DFT results

Sc2In4O9 in P-3c1, pair: In Sc | a learned potential, in random cells that it relaxed and DFT didn't | ordering energy ΔE_ord from a machine-learned interatomic potential, in cells optimised with that potential and not with DFT -2 meV per atom